Calculated properties

Calculations on rhombohedral In₅Al₂As₅P₂ (space group R3m, no. 160) with r2SCAN yield a D_calc of 4.850 g/cm^3, an average nearest-neighbour interatomic distance of 2.533 angstrom, a unit-cell parameter a of 4.187 angstrom, a length of lattice vector c of 72.00 angstrom and a mean distance between the phosphorus site and the 4 closest atoms of 2.540 angstrom.

With r2SCAN, we obtain for orthorhombic Zr₂WGe₂Si₄ (space group C222, no. 21) a D_calc of 7.247 g/cm^3, an average nearest-neighbour interatomic distance of 2.640 angstrom, a unit-cell parameter a of 4.898 angstrom, a b of 8.662 angstrom, a length of lattice vector c of 6.739 angstrom and a mean distance between the zirconium site and the 14 closest atoms of 2.949 angstrom.

With r2SCAN, we obtain for rhombohedral Ir₂NiPt₂ (space group R3̄m, no. 166) a D_calc of 19.59 g/cm^3, an average nearest-neighbour interatomic distance of 2.629 angstrom, a unit-cell parameter a of 2.731 angstrom, a length of lattice vector c of 32.81 angstrom and a mean distance between the platinum site and the 12 closest atoms of 2.719 angstrom.

With r2SCAN, we obtain for cubic RbRaF₆ (space group Pm3̄, no. 200) (uniaxial strain ε = -1% along [001]) a D_calc of 5.058 g/cm^3, an average nearest-neighbour interatomic distance of 2.260 angstrom, a min. Ra–1NN distance of 2.776 angstrom, a d_max from Ra to its first coordination shell of 2.796 angstrom and an avg. transverse strain ε_T of 0.346 %.

As measured, Zn3PI3 (disordered defect zincblende, F-43m) has a density of 4.87 g/cm³. Calculations on monoclinic Zn₃PI₃ (space group Pm, no. 6) with r2SCAN yield a D_calc of 4.797 g/cm^3, an average nearest-neighbour interatomic distance of 2.473 angstrom, a unit-cell parameter a of 6.917 angstrom, a b of 4.141 angstrom, a length of lattice vector c of 7.346 angstrom and a lattice parameter β (conventional cell) of 90.12 deg.

With r2SCAN, we obtain for hexagonal HgInSe (space group P6̄m2, no. 187) a D_calc of 6.642 g/cm^3, an average nearest-neighbour interatomic distance of 2.865 angstrom, a unit-cell parameter a of 4.000 angstrom and a mean distance between the indium site and the 4 closest atoms of 2.678 angstrom.

Calculations on rhombohedral HgMg₃Te₃Se (space group R3m, no. 160) with r2SCAN yield a D_calc of 4.729 g/cm^3, an average nearest-neighbour interatomic distance of 2.689 angstrom, a unit-cell parameter a of 9.016 angstrom, a length of lattice vector c of 11.00 angstrom, a mean nearest-neighbour (NN) distance of selenium for a coordination number of 4 of 2.659 angstrom and a mean nearest-neighbour (NN) distance of tellurium for a coordination number of 4 of 2.799 angstrom.

Calculations on triclinic Ba₂Al₃GaO₈ (space group P1, no. 1) with PBEsol yield a D_calc of 4.372 g/cm^3, an average nearest-neighbour interatomic distance of 1.890 angstrom, a unit-cell parameter a of 5.215 angstrom, a b of 5.244 angstrom, a length of lattice vector c of 8.846 angstrom and a mean nearest-neighbour (NN) distance of aluminum for a coordination number of 4 of 1.762 angstrom.